Calculated properties

r2SCAN gives Y2Sc6Zr (P6/mmm) a closest Sc–Sc contact distance of 2.96 angstrom, a closest Y–Y contact distance of 3.25 angstrom and a closest Zr–Zr contact distance of 3.25 angstrom. r2SCAN predicts that the 121Sb nuclear gamma resonance (NGR) spectrum of scandium zirconium antimonide (ScZr2Sb2) (P4/mbm, tetragonal) has a Sb Mössbauer shift δ (w.r.t. InSb) of 1.88 mm/s, an eQV_zz(Sb) of -2.05 mm/s, a V_zz(Sb) of 4.68 ×10²¹ V/m² and an asymmetry parameter of the electric field gradient at Sb of 0.40. r2SCAN predicts that CuInGa3 intermetallic (P21/m, monoclinic) has an In quadrupolar coupling constant C_Q (absolute value) of 139 MHz and a position of the highest-frequency peak in the indium NQR spectrum of 22.6 MHz. r2SCAN predicts that titanium palladium selenide (Ti6PdSe2) (P-62m, hexagonal) has a V_zz(Se) of -2.38 ×10²¹ V/m² and an asymmetry parameter of the electric field gradient at Se of 0.00.